- Ag4FCl3 [P4/mmm], +1% biaxial strain in the (110) plane: PBE+D3(BJ) hole effective mass (harmonic mean over directions) 0.671 m0
- MgCd2ZnS4 [P3m1], +2% uniaxial strain along [1-100], other dimensions held: PBEsol hole effective mass (harmonic mean over directions) 0.443 m0, strain energy 2.126 meV per atom, uniaxial stress σ (positive in tension) 1.730 GPa
- SnSi4C5 [R3m]: GFN1-xTB (tight binding) hole effective mass (harmonic mean over directions) 1.161 m0
- Na2YAuCl6 [Fm-3m]: PBE hole effective mass (harmonic mean over directions) 0.825 m0
- LuSH [P4/nmm]: r2SCAN+rVV10 hole effective mass (harmonic mean over directions) 0.723 m0, shear modulus (VRH average) 67.07 GPa, Hill Young's modulus EH 164.9 GPa, elastic tensor component C11 195.8 GPa, elastic tensor component C12 71.54 GPa
- MoSSe [P-6m2]: PBE+D3(BJ) hole effective mass (harmonic mean over directions) 0.788 m0
- In4Al2P5Sb [Pm]: PBE+D3(BJ) (remark: doubtful: the gap is so narrow that the bands may be inverted) hole effective mass (harmonic mean over directions) 0.165 m0
- GeSiO4 [I41md]: SCAN hole effective mass (harmonic mean over directions) 1.310 m0
- O3-sodium cobalt oxide [R-3m]: SCAN hole effective mass (harmonic mean over directions) 3.651 m0
- HfZr3O8 [P-4m2], -3% biaxial strain in the (001) plane: PBEsol hole effective mass (harmonic mean over directions) 1.093 m0, strain energy 38.73 meV per atom, half-trace of the in-plane stress tensor (compression negative) -19.10 GPa
- GeSiN2O [Cc], +0.5% biaxial strain in the (100) plane: LDA (remark: doubtful) hole effective mass (harmonic mean over directions) 4.629 m0
- Zn2SSe [P3m1], +3% biaxial strain in the (11-20) plane, other dimensions held: r2SCAN hole effective mass (harmonic mean over directions) 0.399 m0, half-trace of the in-plane stress tensor (compression negative) 4.456 GPa
- TiSiC2 [P3m1]: r2SCAN hole effective mass (harmonic mean over directions) 0.389 m0
- W2MoO9 [Cmmm], +1.12% shear strain between [001] and [100]: PBEsol (remark: doubtful: the gap is so narrow that the bands may be inverted) hole effective mass (harmonic mean over directions) 1.862 m0
- A-lanthanum oxide: LDA (remark: doubtful) hole effective mass (harmonic mean over directions) 1.622 m0
- 6H-silicon carbide [P63mc], -1.6% biaxial strain in the (0001) plane: GFN1-xTB (tight binding) hole effective mass (harmonic mean over directions) 1.025 m0, strain energy 9.133 meV per atom, half-trace of the in-plane stress tensor (compression negative) -8.304 GPa [observed: unstrained SiC (6H, P63mc): hole mass = 1 m_e]